Simulation summary

Task: estimate the ωB97M-V/SMD//B3LYP-D4 with no outer waters result for [Ni(C$_{4}$H$_{4}$O$_{5}$)(H$_{2}$O)$_{5}$] in aqueous solution (octahedral, triplet, ligand bound by 1 carboxyl O, protonated at alcohol O; ligand, in any protonation state: L-malate).
Answer: Ni–ligand Wiberg bond order (carboxyl O donor) 0.19, lowest Ni–H2O bond order (Wiberg) 0.15 and maximum Ni–OH₂ Wiberg bond index 0.17